First-principles data

tetragonal CoGeMn2 (P4/mmm) | HSE06 (remark: doubtful: it relaxed to a cell whose proportions differ from the given one's by over 8%; without LO-TO splitting) | highest zone-center phonon 245 cm-1
monoclinic C2LiS2 (C2/m) | BLYP+D3 (remark: without LO-TO splitting) | highest zone-center phonon 1437 cm-1